Computed values

| Formula | Method | Remark | Result |
|---|---|---|---|
| Fm-3m Na2Se(111) on Fm-3m ZrO2(111) | r2SCAN+rVV10 with HSE06 band edges | - | valence band offset E_v(Na2Se) − E_v(ZrO2) 3.07 eV; conduction band offset E_c(Na2Se) − E_c(ZrO2) 1.02 eV |
| SrS2(100)/SrO(100) stack | r2SCAN+rVV10 with HSE06 band edges | - | valence band offset E_v(SrS2) − E_v(SrO) 1.53 eV; conduction band offset E_c(SrS2) − E_c(SrO) -0.872 eV |
| BaSiO3(001)/NaInS2(10-11) stack | r2SCAN+rVV10 with HSE06 band edges | - | valence band offset E_v(BaSiO3) − E_v(NaInS2) -0.710 eV; conduction band offset E_c(BaSiO3) − E_c(NaInS2) 2.95 eV |
| tetragonal ZrO2(001)/LuN(100) stack | r2SCAN+rVV10 with HSE06 band edges | - | valence band offset E_v(ZrO2) − E_v(LuN) -3.58 eV; conduction band offset E_c(ZrO2) − E_c(LuN) 1.05 eV |
| MgO(100)/CuGaO2(01-12) stack | r2SCAN+rVV10 with HSE06 band edges | - | valence band offset E_v(MgO) − E_v(CuGaO2) -2.13 eV; conduction band offset E_c(MgO) − E_c(CuGaO2) 2.12 eV |
| cubic CuI(110)/SnSe(100) (Pnma) stack | r2SCAN+rVV10 with HSE06 band edges | - | valence band offset E_v(CuI) − E_v(SnSe) -0.0565 eV; conduction band offset E_c(CuI) − E_c(SnSe) 1.52 eV |
| Mg2Sn(111)/RbDyO2(0001) stack | r2SCAN+rVV10 with HSE06 band edges | 4f levels left out | valence band offset E_v(Mg2Sn) − E_v(RbDyO2) 0.645 eV; conduction band offset E_c(Mg2Sn) − E_c(RbDyO2) -4.35 eV |
| Sc2O3(100)/Ba2ZnSb2(010) stack | r2SCAN+rVV10 with HSE06 band edges | - | valence band offset E_v(Sc2O3) − E_v(Ba2ZnSb2) -3.84 eV; conduction band offset E_c(Sc2O3) − E_c(Ba2ZnSb2) 1.23 eV |